{"compound": "Au2SbY5", "space_group": "I4/mcm", "system": "neutral Y_i defect, 32-site supercell", "method": "r2SCAN", "largest displacement magnitude among host-lattice atoms [Å]": 0.724}
{"compound": "GaMg3Zn8", "space_group": "Cm", "system": "neutral B_i defect, 36-site supercell", "method": "PBEsol", "largest displacement magnitude among host-lattice atoms [Å]": 0.626}
{"compound": "BiLaNi", "space_group": "F-43m", "system": "neutral Ni_i defect, 24-site supercell", "method": "r2SCAN", "largest displacement magnitude among host-lattice atoms [Å]": 0.077}
{"compound": "As6Ga7P", "space_group": "R3m", "system": "neutral O_i defect, 42-site supercell", "method": "r2SCAN", "largest displacement magnitude among host-lattice atoms [Å]": 0.475}
{"compound": "Hf3N8Si3", "space_group": "C2", "system": "neutral V_N defect (site 4 of 4), 28-site supercell", "method": "r2SCAN", "largest displacement magnitude among host-lattice atoms [Å]": 0.306}
{"compound": "KO3Ta", "space_group": "Cmmm", "system": "neutral H_i defect, 30-site supercell", "method": "r2SCAN", "largest displacement magnitude among host-lattice atoms [Å]": 0.167}
{"compound": "CuAl5", "space_group": "P-3m1", "system": "neutral O interstitial, 24-atom cell", "method": "r2SCAN", "largest displacement magnitude among host-lattice atoms [Å]": 0.167}
{"compound": "CoIn2Sc3", "space_group": "P4/mmm", "system": "neutral Co_i defect, 24-site supercell", "method": "r2SCAN", "largest displacement magnitude among host-lattice atoms [Å]": 0.351}